Simulation summary

Formula & Space group & Case & Method & Remark & Result \\
\hline
Sn$_{5}$Ge$_{9}$ & Imm2, no. 44 & arsenic at the germanium position (site 7 of 9), 1 of 18 replaced & vdW-DF3-opt1 & - & DOS near E$_{F}$ (about ±0.4 eV) 0.174 states/eV per atom \\
LaIr$_{2}$GaGe & P4/nmm, no. 129 & - & r²SCAN+SOC & - & DOS near E$_{F}$ (about ±0.4 eV) 0.532 states/eV per atom \\
SrPd$_{6}$Si$_{4}$ & P$\bar{6}$m2, no. 187 & - & PBEsol & - & DOS near E$_{F}$ (about ±0.4 eV) 0.379 states/eV per atom \\
ScCo2NiC & P4/mmm & neutral C-on-Ni antisite, 30-atom cell & r2SCAN & - & DOS near E$_{F}$ (about ±0.4 eV) 0.598 states/eV per atom \\
Cu3Sn & P63/mmc & - & MS-B86bl & - & DOS near E$_{F}$ (about ±0.4 eV) 0.257 states/eV per atom \\
V2PdCu & P4/mmm & neutral Cu vacancy, 32-atom cell & LDA (VWN) & - & DOS near E$_{F}$ (about ±0.4 eV) 1.081 states/eV per atom \\
GdPt$_{2}$Si$_{2}$ & P4/nmm, no. 129 & - & PBEsol & - & DOS near E$_{F}$ (about ±0.4 eV) 0.548 states/eV per atom; spin polarization near the Fermi level -17.79 %; largest local spin magnetic moment μ$_{spin}$ 6.998 Bohr magnetons \\
HfNbV2C4 & R3m & - & LDA & - & DOS near E$_{F}$ (about ±0.4 eV) 0.421 states/eV per atom \\
Ti$_{4}$MoAl$_{3}$ & P4/mmm, no. 123 & neutral vacant titanium site, 32-atom supercell & PBEsol & - & DOS near E$_{F}$ (about ±0.4 eV) 0.679 states/eV per atom \\
Nb$_{3}$MoS$_{7}$Se & R3m, no. 160 & neutral native selenium interstitial, 36-atom supercell & LDA & - & DOS near E$_{F}$ (about ±0.4 eV) 0.565 states/eV per atom \\
LaTi7Ni4 & Cm & close pair & PBEsol & doubtful: it relaxed to a cell whose proportions differ from the given one's by over 8% & DOS near E$_{F}$ (about ±0.4 eV) 1.291 states/eV per atom; pairwise interaction energy ΔE$_{int}$ (positive = repulsive) -0.469 eV \\
Mg4IrNiIn2 & P-6m2 & Al substituting for Mg (next to 3 In, 3 Ir, 4 Mg and 1 Ni), 25% Al & LDA & - & DOS near E$_{F}$ (about ±0.4 eV) 0.389 states/eV per atom \\
ScAgCuIn & F$\bar{4}$3m, no. 216 & platinum at the copper position, 1 of 8 replaced & vdW-DF2 & - & DOS near E$_{F}$ (about ±0.4 eV) 0.421 states/eV per atom \\
Y$_{2}$RuNi & P4/mmm, no. 123 & - & PBEsol & - & DOS near E$_{F}$ (about ±0.4 eV) 0.467 states/eV per atom \\
CaYIr$_{4}$ & F$\bar{4}$3m, no. 216 & - & r²SCAN+SOC & - & DOS near E$_{F}$ (about ±0.4 eV) 0.776 states/eV per atom \\
delta-MoN & P6$_{3}$mc, no. 186 & - & LDA & - & DOS near E$_{F}$ (about ±0.4 eV) 0.393 states/eV per atom \\
Co3Ni2Cu2 & R3m & Al substituting for Co (next to 9 Co and 3 Ni), 8.33% Al & r²SCAN+rVV10 & - & DOS near E$_{F}$ (about ±0.4 eV) 0.839 states/eV per atom; spin polarization near the Fermi level -62.80 %; total magnetization of the cell 24.3 Bohr magnetons; largest local spin magnetic moment μ$_{spin}$ 1.952 Bohr magnetons \\
La$_{2}$IrGe$_{3}$ & Fmmm, no. 69 & iron at the iridium position, 1 of 4 replaced & PBEsol & - & DOS near E$_{F}$ (about ±0.4 eV) 0.566 states/eV per atom; spin polarization near the Fermi level -13.90 %; total magnetization of the cell 1.261 Bohr magnetons; largest local spin magnetic moment μ$_{spin}$ 1.698 Bohr magnetons \\
Y$_{3}$ZrIr$_{8}$ & Cm, no. 8 & neutral vacant iridium site (site 2 of 4), 36-atom supercell & MS-PBEl & doubtful: the average over energy may be far from the value at the Fermi level itself, and can even change the other way & DOS near E$_{F}$ (about ±0.4 eV) 0.740 states/eV per atom \\
Ca$_{2}$Rh$_{3}$P & R$\bar{3}$m, no. 166 & neutral vacant calcium site, 24-atom supercell & HSE06 & - & DOS near E$_{F}$ (about ±0.4 eV) 0.344 states/eV per atom \\
Ti$_{4}$GeN$_{2}$ & Cmcm, no. 63 & tin at the titanium position (14-fold site), 1 of 24 replaced & r2SCAN & - & DOS near E$_{F}$ (about ±0.4 eV) 0.496 states/eV per atom \\
FeCoPtNi & Pmmm, no. 47 & copper at the cobalt position, x_Cu = 25% & r²SCAN+rVV10 & - & DOS near E$_{F}$ (about ±0.4 eV) 0.499 states/eV per atom; spin polarization near the Fermi level -43.69 %; total magnetization of the cell 22.26 Bohr magnetons; largest local spin magnetic moment μ$_{spin}$ 3.185 Bohr magnetons \\
ordered Hf$_{0.25}$Zr$_{0.75}$SeTe & Cm, no. 8 & - & rVV10 & - & DOS near E$_{F}$ (about ±0.4 eV) 0.251 states/eV per atom \\
Mg$_{7}$Ga$_{4}$ & P$\bar{6}$m2, no. 187 & lead at the gallium position (11-fold site), 1 of 12 replaced & r²SCAN+SOC & - & DOS near E$_{F}$ (about ±0.4 eV) 0.286 states/eV per atom \\